First-principles data

According to r2SCAN meta-GGA, a Ga atom (neighbours O at 1.80, 1.80, 1.86 and 1.97 Å; nearest metal Zn at 2.96 Å; 2.42 Å from the defect) at interstitial H (charge +1; as a hydroxyl; nearest metals Ga at 2.4 Å, In at 2.6 Å, Zn at 2.8 Å, Ga at 3.2 Å and Zn at 3.3 Å) in low-density a-InGaZnO4 (ρ = 4.75 g/cm³) (remark: not checked against measurements; a learned potential made the glass; without the cell's charged background, about 0.2 eV higher per unit of positive charge; with the core hole its sign may differ) has an initial-state contribution to the Ga 1s binding energy shift from the average over Ga atoms in the defect-free film of 0.25 eV and a Ga 1s binding energy shift in the initial-state approximation, relative to the same atom without the defect of 0.81 eV.
According to r2SCAN meta-GGA, a Ga atom (bonded to 5 O; 2.76 Å from the defect) at interstitial H (charge -1; as a hydroxyl; nearest metals Ga at 2.5 Å, In at 2.5 Å, Ga at 2.5 Å, Ga at 2.8 Å and In at 2.9 Å) in a-InGaO (In:Ga = 1:5) (remark: not checked against measurements; a learned potential made the glass; metals trap two of the electrons, and in HSE06 such forms are almost never as stable as charge +1; without the cell's charged background, about 0.2 eV higher per unit of positive charge; with the core hole its sign may differ) has an initial-state contribution to the Ga 1s binding energy shift from the average over Ga atoms in the defect-free film of 0.02 eV and a Ga 1s binding energy shift in the initial-state approximation, relative to the same atom without the defect of 0.06 eV.
At the r2SCAN meta-GGA level, a Ga atom (bonded to 4 O; 3.58 Å from the defect) at interstitial H (charge -1; as a hydroxyl; nearest metals Zn at 2.3 Å, Zn at 2.3 Å, Zn at 2.5 Å, In at 2.7 Å and In at 3.1 Å) in amorphous In-Ga-Zn-O (In:Ga:Zn = 4:2:3) (remark: not checked against measurements; a learned potential made the glass; it may ionize in a larger cell; metals trap two of the electrons, and in HSE06 such forms are almost never as stable as charge +1; without the cell's charged background, about 0.2 eV higher per unit of positive charge; with the core hole its sign may differ) shows an initial-state contribution to the Ga 1s binding energy shift from the average over Ga atoms in the defect-free film of 0.08 eV and a Ga 1s binding energy shift in the initial-state approximation, relative to the same atom without the defect of -0.18 eV.
According to r2SCAN meta-GGA, a Ga atom (bonded to 4 O; to 5 O without the defect; 3.86 Å from the defect) at interstitial H (charge -1; as H on metal; nearest metals Ga at 1.6 Å, Ga at 2.5 Å, Ga at 2.6 Å, Ga at 2.8 Å and Ga at 3.7 Å) in amorphous Ga2O3 (remark: not checked against measurements; a learned potential made the glass; usually not the lowest form at this charge; includes a lasting rearrangement of the glass; without the cell's charged background, about 0.2 eV higher per unit of positive charge; with the core hole its sign may differ) has an initial-state contribution to the Ga 1s binding energy shift from the average over Ga atoms in the defect-free film of 0.30 eV and a Ga 1s binding energy shift in the initial-state approximation, relative to the same atom without the defect of 0.10 eV.
According to r2SCAN meta-GGA, a Ga atom (bonded to 4 O; 3.39 Å from the defect) at an O vacancy (charge 0; the missing O was bonded to 2 In and 1 Ga; nearest metals In at 1.6 Å, In at 1.8 Å, In at 2.7 Å, Ga at 2.8 Å and Ga at 3.4 Å) in amorphous In-Ga-Zn-O (In:Ga:Zn = 2:1:1) (remark: not checked against measurements; a learned potential made the glass; with the core hole its sign may differ) has an initial-state contribution to the Ga 1s binding energy shift from the average over Ga atoms in the defect-free film of 0.19 eV and a Ga 1s binding energy shift in the initial-state approximation, relative to the same atom without the defect of 0.06 eV.
At the r2SCAN meta-GGA level, a Ga atom (bonded to 4 O; 3.70 Å from the defect) at an O vacancy (charge 0; the missing O was bonded to 3 Ga; nearest metals Ga at 1.5 Å, Ga at 1.7 Å, Ga at 2.3 Å, Ga at 3.1 Å and Zn at 3.1 Å) in amorphous In-Ga-Zn-O (In:Ga:Zn = 1:4:1) (remark: not checked against measurements; a learned potential made the glass; with the core hole its sign may differ) shows an initial-state contribution to the Ga 1s binding energy shift from the average over Ga atoms in the defect-free film of -0.01 eV and a Ga 1s binding energy shift in the initial-state approximation, relative to the same atom without the defect of 0.05 eV.
According to r2SCAN meta-GGA, a Ga atom (bonded to 4 O; 3.41 Å from the defect) at an O vacancy holding one H (charge -1; as H on metal; the missing O was bonded to 4 Zn; nearest metals Zn at 1.9 Å, Zn at 2.1 Å, Zn at 2.1 Å, Zn at 2.8 Å and Zn at 3.0 Å) in amorphous In-Ga-Zn-O (In:Ga:Zn = 1:1:4) (remark: not checked against measurements; a learned potential made the glass; it may ionize in a larger cell; metals trap two of the electrons, and in HSE06 such forms are almost never as stable as charge +1; without the cell's charged background, about 0.2 eV higher per unit of positive charge; with the core hole its sign may differ) has an initial-state contribution to the Ga 1s binding energy shift from the average over Ga atoms in the defect-free film of -0.08 eV and a Ga 1s binding energy shift in the initial-state approximation, relative to the same atom without the defect of 0.08 eV.
At the r2SCAN meta-GGA level, a Ga atom (bonded to 5 O; 3.83 Å from the defect) at an O vacancy (charge +2; the missing O was bonded to 3 In and 1 Ga; nearest metals In at 2.2 Å, Ga at 2.3 Å, In at 2.5 Å, In at 2.6 Å and Ga at 3.8 Å) in a-InGaO (In:Ga = 1:1) (remark: not checked against measurements; a learned potential made the glass; without the cell's charged background, about 0.2 eV higher per unit of positive charge; with the core hole its sign may differ) shows an initial-state contribution to the Ga 1s binding energy shift from the average over Ga atoms in the defect-free film of 0.19 eV and a Ga 1s binding energy shift in the initial-state approximation, relative to the same atom without the defect of 0.18 eV.
At the r2SCAN meta-GGA level, a Ga atom (bonded to 5 O; 3.20 Å from the defect) at an O vacancy (charge 0; the missing O was bonded to 1 In and 2 Ga; nearest metals Ga at 1.6 Å, Ga at 1.6 Å, In at 2.7 Å, Ga at 3.2 Å and Zn at 3.3 Å) in amorphous In-Ga-Zn oxide (In:Ga:Zn = 2:1:2) (remark: not checked against measurements; a learned potential made the glass; with the core hole its sign may differ) shows an initial-state contribution to the Ga 1s binding energy shift from the average over Ga atoms in the defect-free film of -0.32 eV and a Ga 1s binding energy shift in the initial-state approximation, relative to the same atom without the defect of 0.00 eV.
According to r2SCAN meta-GGA, a Ga atom (bonded to 4 O; 2.45 Å from the defect) at interstitial H (charge -1; as a hydroxyl; nearest metals Ga at 2.5 Å, Zn at 2.8 Å, In at 2.9 Å, Ga at 3.0 Å and Zn at 3.3 Å) in amorphous In-Ga-Zn-O (In:Ga:Zn = 1:1:2) (remark: not checked against measurements; a learned potential made the glass; metals trap two of the electrons, and in HSE06 such forms are almost never as stable as charge +1; includes a lasting rearrangement of the glass; without the cell's charged background, about 0.2 eV higher per unit of positive charge; with the core hole its sign may differ) has an initial-state contribution to the Ga 1s binding energy shift from the average over Ga atoms in the defect-free film of 0.06 eV and a Ga 1s binding energy shift in the initial-state approximation, relative to the same atom without the defect of 0.24 eV.